bare Ta(110), surface Ta atom (bonded to 10 Ta, and to 6 C of the adsorbate; 0.2 Å above the adsorbate-free surface's top heavy atom) beside intact adsorbed aniline, coverage 0.81 per nm² | r²SCAN+rVV10 | shortest bond length Ta-Ta 2.93 Å | longest bond length Ta-Ta 3.44 Å | shortest bond length Ta-C (to the adsorbate) 2.32 Å | longest bond length Ta-C (to the adsorbate) 2.49 Å